Calculations on a Pt/InAs (100) Schottky contact with r²SCAN with HSE06 band edges (remark: this method failed a lab check: a barrier's change between two contacts on one III–V crystal; this method failed a lab check: a barrier's change between two nitrides or other such compounds on Si or Ge) yield an electron barrier of -0.353 eV and a hole barrier of 0.602 eV.